Computed values

zirconium disilicide (space group Cmcm), Cu replacing Si, 4c Si position, closest atom Si at 2.39 Å / r²SCAN + defect scattering theory (remark: not checked against measurements; may not be converged with the cell's size) / isotropic average of the dilute-limit defect resistivity per at.% 18.3 μΩ cm per at.% / dilute-limit defect resistivity per at.% for current along a 14.5 μΩ cm per at.% / specific residual resistivity along the b axis (dilute limit) 29.6 μΩ cm per at.% / residual resistivity increase per at.% of defects along [001], dilute limit 10.7 μΩ cm per at.%